SrCaTi2O6 in Fm-3m / GGA-PBEsol / formation energy from the elements: -3.22 eV/atom
BaPbMn2O6 in P-6m2 / PET-OMat-S (machine-learned potential) / V/N: 13.9 Å³ per atom